Calculated properties

## rocksalt-structured GaN with substitutional Sc at a cation fraction of 12.5%, unstressed, disorder represented by a single Ga$_{42}$Sc$_6$N$_{48}$ quasirandom cell
r2SCAN+rVV10 results
unit-cell volume per cation site: 19.19 Å^3

## polar orthorhombic (Pca21) HfO2 with Ce on 18.8% of the cation sites, stress-free, one quasi-random Hf26Ce6O64 cell
r2SCAN+rVV10 results
unit-cell volume per cation site: 34.66 Å^3
average polar distortion amplitude per anion, measured from the fluorite positions: 0.254 angstrom